First-principles data

wurtzite InP in P63mc, (10-10) surface, 10.9 Å film | PBE | ionization potential 5.17 eV [experiment: InP (phase not stated): ionisation energy 5.69 eV (photothreshold)]
Al1 Ga2 P1 Sb2 in P3m1, trigonal, neutral V_Sb defect (next to 3 Al and 1 Ga), 24-atom simulation cell | r2SCAN | mean outward shift of the defect site's first shell of neighbours -0.214 Å | largest shift of a host atom 0.404 Å